formula & symmetry & case & method & remark & density of states within about 0.4 eV of the Fermi energy [states/eV per atom] \\
\hline
Pd3Ag5 & Cmmm & - & GGA-PBEsol & - & 0.436 \\
monoclinic Nb$_2$W$_2$S$_5$Te$_3$ & Cm, #8 & Br$_\text{S}$ (site 2 of 5), 1/10 substitution & rVV10 & doubtful: the cells may differ in a second way, such as a distortion that only some of them made, so their differences needn't come from the stated change & 0.400 \\